Computed values

compound, case, functional, WBI(Nb–N_leaving), charge of the central Nb in Knizia's intrinsic atomic orbital scheme [e], IAO partial charge of the leaving nitrogen atom [e], WBI of the newly formed Nb–F bond
the second intermediate in the aqueous cleavage of the Nb-N bond of NbO(OH)2-NHNbO(OH)2 (a cluster model of the oxidised surface of a nitride of Nb) by HF, "3 further explicit waters, etchant at 1 mol/L, a path on which the metal first binds the new group; at this point: with the bond whole and a new group other than water on the metal", ωB97M-V/SMD//B3LYP-D4, 0.39, 1.84, -0.96, 0.60